Simulation summary

Within PW91, cubic NaTaO3 in Pm-3m is found to have a calculated minimum vertical band gap of 3.135 eV. As measured, NaTaO3 (perovskite, Pnma) has a band gap of 4.0 eV (approximate).